Computed values

| crystal | space group | system | method | result |
|---|---|---|---|---|
| cubic In4SnTe4 | Pa-3, No. 205 | - | PBEsol | mean atomic volume 33.3 A^3/atom |
| trigonal VWMoSe6 | P3m1, No. 156 | lattice parameters set to NbWMoSe6 values | HSE06 | density of states within about 0.2 eV of the Fermi energy 0.031 states/eV per atom; spin polarization ratio near the Fermi energy 39.59 %; highest spin moment of any atom 1.327 μB |